First-principles data

CCSD(T)//ωB97X-D3(BJ) predicts that the process e⁻ + AlF(NH₂)₂ → AlF(NH₂)⁻ + NH₂ (DEA, gas phase) (remark: not checked against measurements) has a thermochemical threshold Eth(0 K) of 3.13 eV.